First-principles data

When MoNb2O8 (P1, no. 1) is calculated with r²SCAN, the elastic constant (C44) is 54.7 GPa, the elastic constant (C55) is 34.6 GPa, the elastic constant (C66) is 45.9 GPa, the elastic constant (C14) is 4.0 GPa, the elastic constant (C15) is -0.1 GPa and the elastic constant (C16) is 0.6 GPa.

When InPt2Mg2 (P4/mbm, no. 127) is calculated with r²SCAN, the plasma frequency is 5.65 eV, the rms Fermi velocity is 9.59 ×10⁵ m/s, the resistivity times mean free path is 15.9 ×10⁻¹⁶ Ω m², the lowest plasma frequency is 4.41 eV, the highest plasma frequency is 6.18 eV and the resistivity times mean free path along best axis is 14.1 ×10⁻¹⁶ Ω m².